DFT results

crystal, symmetry, theory, result
C26H36N4O8Zn, "P-1, #2", r²SCAN+rVV10, hole density of states mass 5.0 m_e; effective density of valence states at 300 K 2.8e+20 per cm³; distance to the next valence band 0.08 eV
C6H13N3O11P2Zn2, "P-1, #2", r²SCAN+rVV10, hole density of states mass 14 m_e; effective density of valence states at 300 K 1.3e+21 per cm³; distance to the next valence band 0.00 eV
Mg1 Mo1 O4, "C2/c, #15", r²SCAN+rVV10, hole density of states mass 3.8 m_e; effective density of valence states at 300 K 1.8e+20 per cm³; distance to the next valence band 0.25 eV
S4 Sb1 U1, "P2/m, #10", r²SCAN+rVV10, hole density of states mass 3.0 m_e; effective density of valence states at 300 K 1.3e+20 per cm³; distance to the next valence band of its spin 0.00 eV
Br8 La2 Pb1, "C2/m, #12", r²SCAN+rVV10, hole density of states mass 2.6 m_e; effective density of valence states at 300 K 1e+20 per cm³; distance to the next valence band 0.42 eV
C13H11CdNO7, "P-1, #2", r²SCAN+rVV10, hole density of states mass 9.0 m_e; effective density of valence states at 300 K 6.8e+20 per cm³; distance to the next valence band 0.05 eV
Cl2 I1 Ir1, "P-1, #2", r²SCAN+rVV10, hole density of states mass 3.1 m_e; effective density of valence states at 300 K 1.3e+20 per cm³; distance to the next valence band 0.32 eV
I1 Ni1 O2 Sb1, "P2_1/m, #11", r²SCAN+U+rVV10, hole density of states mass 2.8 m_e; effective density of valence states at 300 K 1.2e+20 per cm³; distance to the next valence band of its spin 0.24 eV
TeO3, C2/m, r²SCAN+rVV10, hole density of states mass 7.5 m_e; effective density of valence states at 300 K 5.1e+20 per cm³; distance to the next valence band 0.01 eV
NaAg2RhCl8, P-1, r²SCAN+rVV10, hole density of states mass 4.3 m_e; effective density of valence states at 300 K 2.2e+20 per cm³; distance to the next valence band of its spin 0.10 eV
NiSnF4, C2/c, r²SCAN+U, hole density of states mass 6.6 m_e; effective density of valence states at 300 K 4.3e+20 per cm³; distance to the next valence band of its spin 0.01 eV
NaOH·H2O, Pbca, r²SCAN+rVV10, hole density of states mass 14 m_e; effective density of valence states at 300 K 1.4e+21 per cm³; distance to the next valence band 0.00 eV